Computed values

We ran DFT-PBEsol on In2B3P4As (space group R3m) and found that its N(E) within ~0.2 eV of E_F is 0.177 states/eV per atom.